[HSE06 hybrid DFT] Sr2Ca4P3At3 in C2/m (remark: doubtful: it includes the strain energy of another functional's geometry): energy of mixing from Sr2PAt and Ca2PAt in the R-3m structure = 5.750 meV/atom